First-principles data

According to r²SCAN, Mg$_2$FeGa$_3$ (Cmcm, no. 63) has a magnetization of 0.24 T and a spin polarization P at the Fermi energy of 4 %. At the r²SCAN level, Tl$_2$VSe$_2$F (P2$_1$/m, no. 11) shows a magnetization of 0.17 T. At the r2SCAN+U+rVV10 level, KSrTiBr$_6$ (Cc, no. 9) shows a magnetization of 0.042 T. At the r2SCAN+rVV10 level, Au(O$_2$)F$_4$ (P$\bar{1}$, no. 2) shows a magnetization of 0.12 T. According to r²SCAN, SrEuCdO$_2$Cl$_2$ (Cm, no. 8) has a magnetization of 0.54 T and a spin polarization P at the Fermi energy of 84 %. According to r2SCAN+rVV10, monoclinic Rb₂Ce₂USe₆ (C2/m) has a magnetization of 0.12 T. According to r2SCAN+rVV10, Cs2MgPuBr6 (Fm-3m) has a magnetization of 0.20 T. According to r²SCAN, Eu$_2$(CO$_3$)$_3$ (C2, no. 5) has a magnetization of 0.70 T. According to r²SCAN, YbIn2O(BO3)2 (C2) has a magnetization of 0.028 T and a spin polarization P at the Fermi energy of -86 %. At the r²SCAN level, Sc$_6$Mg$_2$C (Fm$\bar{3}$m, no. 225) shows a magnetization of 0.034 T and a spin polarization P at the Fermi energy of -42 %. According to r2SCAN+U, AgCuRhO$_4$ (Imma, no. 74) has a magnetization of 0.14 T and a spin polarization P at the Fermi energy of -90 %. At the r²SCAN level, Fe$_2$Pd$_5$Pt (Pbam, no. 55) shows a magnetization of 0.92 T and a spin polarization P at the Fermi energy of -48 %. At the r²SCAN level, Mn5Fe5Si2C2 (Cmcm) shows a magnetization of 1.39 T and a spin polarization P at the Fermi energy of 9 %. At the r²SCAN level, Fe$_2$Rh (P$\bar{3}$m1, no. 164) shows a magnetization of 2.12 T and a spin polarization P at the Fermi energy of -19 %. At the r2SCAN+U level, NaPbMoF$_6$ (P$\bar{3}$1c, no. 163) shows a magnetization of 0.24 T. At the r²SCAN level, FeCoRh$_2$ (I$\bar{4}$m2, no. 119) shows a magnetization of 1.53 T and a spin polarization P at the Fermi energy of -36 %.